First-principles data

| Compound | Space group | Case | Method | Remark | Result | expt. |
|---|---|---|---|---|---|---|
| TaMo3 | No. 71 | - | DFT-r2SCAN | - | volume 16 Å³/atom | - |
| sodium aluminate | No. 122 | - | HISS | - | computed electronic band gap 6.9 eV | - |
| LaPtAsO6 | P312 | - | DFT-r2SCAN | doubtful | average electron effective mass 1.85 m₀ | - |
| InFeF6 | No. 2 | uniaxially strained by -0.5% along [11-20] | DFT-r2SCAN | - | net magnetization 0.0 μ_B/atom | - |
| D022 NbPd3 | I4/mmm | +1.8% shear strain between [110] and [001] | DFT-HSE06 | without LO-TO splitting | highest phonon wavenumber at q = 0 (without LO–TO splitting) 213 cm-1 | - |
| SnSi3 | Cm | on the lattice of GeSi3 | DFT-HSE06 | - | computed electronic band gap 0.6 eV | - |
| titanium dioxide(B) | No. 12 | uniaxially strained by +0.5% along [010] | DFT-r2SCAN | - | computed electronic band gap 3.2 eV | TiO2 (TiO2 (B), C2/m): band gap = 3.0 eV (n-type) |
| BaCaBiTaO6 | No. 146 | - | r2SCAN+D3(BJ) | without LO-TO splitting | highest phonon wavenumber at q = 0 (without LO–TO splitting) 771 cm-1 | - |
| Zr2TiPt | No. 123 | - | DFT-r2SCAN | - | formation enthalpy -0.6 eV atom⁻¹ | - |
| zinc blende gallium nitride | - | -3% (110) biaxial strain | DFT-r2SCAN | - | computed electronic band gap 2.2 eV | unstrained GaN (zinc blende, F-43m): band gap = 3.28 eV (direct) |
| Li2CdSiSe2STe | No. 8 | - | DFT-PBEsol | - | lowest optical phonon frequency at Γ (imaginary shown as negative) 49.58 cm-1; average high-frequency dielectric constant 6.195; long-wavelength refractive index n∞ averaged over polarisation directions 2.489 | - |
| titanium orthosilicate | No. 119 | - | MACE-MPA-0 (machine-learned potential) | - | lowest optical phonon frequency at Γ (imaginary shown as negative) 231.2 cm-1 | - |